DFT results

Si/Ti-terminated Ti5Si3(0001) with one Si atom 2.6 Å below the surface replaced by Cu; rev-vdW-DF2; perpendicular height of copper measured from the outermost atoms of the clean surface: -2.59 Å; distance of Cu from the ideal lattice position: 0.07 Å; distance from the copper atom to its nearest titanium neighbor: 2.50 Å; distance from the copper atom to its nearest silicon neighbor: 2.93 Å; Bader effective charge of Cu: -1.33 e; maximum displacement of the host atoms: 0.14 Å